DFT results

According to r2SCAN+rVV10, a KGaHf2O6(010) slab [Cmcm, orthorhombic] has an E_vac − E_VBM (semilocal DFT) of 5.19 eV and an electron affinity (semilocal DFT) of 0.72 eV.